{"formula": "ordered Ge0.2Sn0.8", "sg": "C2/m, #12", "case": "Al-on-Sn substitution (AlSn) (site 3 of 4), 1 in 24", "xc": "GGA-PBEsol", "density of states within about 0.4 eV of the Fermi energy [states/eV per atom]": 0.142}
{"formula": "B3Al2As5", "sg": "C2", "case": "Ge substituting for B (site 2 of 2), 11.1% Ge", "xc": "GGA-PBE", "lattice parameter a [Å]": 11.45, "b lattice parameter [Å]": 5.256, "cell length c [Å]": 8.178, "average distance from the dopant site to its 4 nearest neighbors [Å]": 2.453, "change in average atomic volume [%]": 3.321}
{"formula": "ordered W0.5Mo0.5Si2", "sg": "Cmmm, #65", "case": "neutral Si vacancy (VSi) (next to 3 Mo, 5 Si and 2 W), 36-atom cell, from the pure elements", "xc": "GGA-PBE", "E_form [eV]": 2.71}
{"formula": "MgZnSSe", "sg": "Pmm2", "case": "As substituting for Se, 1 in 8", "xc": "GGA-PBE", "M_tot per cell [μ_B]": 1, "largest on-site spin moment [μ_B]": 0.300}
{"formula": "scheelite-type ZrSiO4(001)", "case": "8.0 Å film", "xc": "rigid-ion Morse (force field)", "surface formation energy [J/m²]": 1.72}
{"formula": "PbGe2Si3C3Sn3", "sg": "Cm, #8", "xc": "GGA-PBEsol", "remark": "doubtful: it includes the strain energy of another functional's geometry", "formation energy [eV per atom]": 0.51}
{"formula": "intermetallic Mo3Ni(111)", "sg": "Pm-3m, #221", "case": "8.8 Å film", "xc": "GGA-PBE", "E_vac − EF [eV]": 4.77}
{"formula": "strontium platinum germanide (SrPtGe3)", "sg": "I4mm, #107", "case": "(100) surface plane, 6.7 Å film", "xc": "GGA-PBEsol", "E_vac − EF [eV]": 3.99}
{"formula": "platinum germanide (PtGe2)", "sg": "Pnnm, #58", "case": "(010) surface plane, 9.3 Å film", "xc": "GGA-PBEsol", "mean nearest-neighbour distance [Å]": 2.476, "film thickness measured between the outermost atomic centers [Å]": 7.760, "closest atom–atom distance [Å]": 2.439}
{"formula": "SbAsP2", "sg": "P1, #1", "case": "two-dimensional crystal, 1 layer", "xc": "HSEsol", "remark": "doubtful", "E_vac − E_CBM [eV]": 3.25}
{"formula": "In2S2Se", "sg": "C2", "case": "(100) surface, 9.9 Å film", "xc": "r2SCAN+D3(BJ)", "E_vac − E_CBM [eV]": 4.94}
{"formula": "TiTaN", "sg": "Cmmm", "case": "(100) surface, 10.5 Å film", "xc": "GGA-PBEsol", "remark": "doubtful: it includes the strain energy of another functional's geometry", "surface formation energy [J/m²]": 2.69}
{"formula": "platinum telluride (PtTe)", "sg": "P6_3/mmc, #194", "case": "(10-10) surface plane, 7.3 Å film", "xc": "GGA-PBE", "E_vac − EF [eV]": 4.46}
{"formula": "NaCl-type InSe", "xc": "LDA", "average volume per atom [Å^3/atom]": 24.0}
{"formula": "corundum-type In2S3(10-11)", "case": "8.2 Å film", "xc": "HSE06@PBE", "E_vac − E_CBM [eV]": 5.16}
{"formula": "half-Heusler ScNiSb", "case": "Co-on-Ni substitution (CoNi), 1 in 8", "xc": "PET-OMat-S (machine-learned potential)", "substitution energy E_sub [eV]": 0.42}
{"formula": "GaSc2InN4", "sg": "P1", "xc": "GGA-PBE", "remark": "doubtful: the cell and its end members may not have kept one structure", "excess enthalpy over a mechanical mixture of Cm GaIn3N4 and Cm GaSc3N4 [meV per atom]": 37.62}
{"formula": "ordered InP0.5Sb0.5", "sg": "P3m1, #156", "case": "Hg-on-In substitution (HgIn) (next to 1 P and 3 Sb), 1 in 18", "xc": "r2SCAN+D3(BJ)", "density of states within about 0.4 eV of the Fermi energy [states/eV per atom]": 0.100}
{"formula": "cubic SnTe(001)", "case": "15.7 Å film", "xc": "GGA-PBEsol", "ionization energy [eV]": 4.06}
{"formula": "AlIn5N6", "sg": "P31m", "xc": "RPBE", "remark": "doubtful: it includes the strain energy of another functional's geometry", "excess enthalpy over a mechanical mixture of P63mc AlN and P63mc InN [meV per atom]": 23.47}
{"formula": "ordered CuS0.5Te0.5", "sg": "P4mm, #99", "case": "two-dimensional crystal, 4 layers", "xc": "LDA", "density of states within about 0.2 eV of the Fermi energy [states/eV per atom]": 0.609}
{"formula": "ordered Ba0.5Ca0.5Al2", "sg": "Pmmm, #47", "case": "neutral Al antisite on the Ca site (AlCa), 24-atom cell", "xc": "GGA-PBEsol", "density of states within about 0.4 eV of the Fermi energy [states/eV per atom]": 0.504}
{"formula": "c-BP(110)", "case": "6.4 Å film", "xc": "rev-vdW-DF2", "remark": "doubtful: it includes the strain energy of another functional's geometry", "surface formation energy [J/m²]": 2.21}
{"formula": "Mg6S5Se", "sg": "P3m1, #156", "case": "As-on-Se substitution (AsSe), 1 in 4", "xc": "r²SCAN", "remark": "doubtful: it includes the strain energy of another functional's geometry", "substitution energy E_sub [eV]": 3.04}